According to r²SCAN+SOC, In<sub>3</sub>CrTi<sub>4</sub> (P4/mmm, #123) has an orbital moment of Cr for c-axis magnetisation of -0.004 μ_B and a m<sub>L</sub>(Cr) with spins along the a direction of -0.004 μ_B.